DFT results

Sr3Ga3NbSi2O14 [P321] by r²SCAN -> computed direct band gap 4.30 eV